Simulation summary

Formula  System  Theory  Remark  ²⁹Si Fermi contact term [MHz]  ²⁹Si anisotropic hyperfine parameter b (with A∥ = a + 2b) [MHz]
zinc-blende SiC  Si-site Be, 3C polytype, charge 0, spin 1, about C2v symmetry, nucleus: Si with 4 C at 1.86 to 1.89 Å, 3.66 Å from the atom with the most spin, mean of 2 alike  r²SCAN on HSE06 geometries  the isotropic part lacks core polarization  3.88  -0.21